Calculated properties

Q: What does HISS give for the HgNa₂K₂As₂(112̄0) surface (R3̄m) (8.0 Å slab)?
A: The theoretical energy gap is 1.08 eV.

Q: What does GGA-PBEsol give for Pt₂SeS (P4₂) (remark: doubtful: the gap is so narrow that the bands may be crossed or inverted)?
A: The theoretical energy gap is 0.11 eV.

Task: estimate the N12 result for the CuLuSi(112̄0) surface (P6₃/mmc) (8.1 Å slab).
Answer: theoretical energy gap 0.00 eV

Task: estimate the HSE result for a (0 0 1) slab of SrZrO₃ (strontium zirconate) (C2/c) (5.5 Å slab).
Answer: theoretical energy gap 4.72 eV